First-principles data

We ran HISS+SOC on a two-dimensional (2D) nanosheet of Sb$_{4}$S$_{2}$SeTe$_{3}$ (Cm, No. 8) (2 layers) and found that its calculated smallest valence-to-conduction band gap at the same k-point is 0.265 eV. We ran HISS on the (110) surface of Pd3NiCu2 (P4/mmm) (4.1 Å film) (remark: doubtful: it includes the strain energy of another functional's geometry) and found that its surface energy γ is 1.29 J/m^2. We ran HSE06 on a (110)-oriented surface of BaCa$_{3}$Se$_{4}$ (P4/mmm, No. 123) (15.3 Å film) and found that its calculated band gap is 2.91 eV. We ran HSE06 on a (11$\bar{2}$0)-oriented surface of NaIrS$_{2}$ (P$\bar{3}$m1, No. 164) (9.1 Å film) and found that its calculated band gap is 1.19 eV.